DFT results

At the SevenNet-l3i5 (machine-learned potential) level, CuAlSSe (#24) (biaxially strained by +1% in the (010) plane) shows a strain energy of 0.996 meV atom⁻¹ and a mean in-plane stress (negative in compression) of 0.780 GPa.